Calculated properties

Within MACE-MPA-0 (machine-learned potential), tetragonal Ag4FeY5 (space group P4/mmm, tetragonal) is found to have a lowest optical phonon at the zone centre (negative if imaginary) of 37.44 cm⁻¹. Within rev-vdW-DF2, CF5NS2 (space group P-1) (+2% biaxial strain in the (100) plane) is found to have an energy relative to the unstrained cell of 0.454 meV/atom and a mean in-plane stress, positive in tension of 0.281 GPa.